Calculations on the recoil ejection of HfF5 from the surface of rearranged form of amorphous HfO2 with F, then modified (O replaced by 2 F: 5.0 per nm²) (kick along the outward normal to the group HfF5 as a whole with ligands that it shared with its neighbours, which has 2 Hf-F and 4 F-Hf bonds to the surface and whose Hf lies 1.82 Å below the highest atom, 1.19 nm² cell at 0 K) with r²SCAN molecular dynamics (remark: not checked against measurements; a learned potential made the glass) yield an estimated outward kinetic energy of the ejected HfF$_4$ after a recoil of 12.35 eV of 3.33 eV and an estimated outward kinetic energy of the ejected HfF$_4$ after a recoil of 20.54 eV of 8.61 eV.